Computed values

Compound, Space group, System, Functional, Remark, Phonon frequency (below which 50% of the heat is carried) [THz], Phonon mean free path (below which 50% of the heat is carried) [nm]
4H-SiC, P63mc, "Sn on C's site, 4H polytype, hexagonal (h) C site, neutral, 1e20 defects/cm³, 300 K, relaxation-time approximation", HSE06 (partly with r2SCAN force constants) + T-matrix and Boltzmann transport, "the same calculation in r2SCAN missed its lab check; from a small supercell, whose images affect the defect strongly", 2.6, 800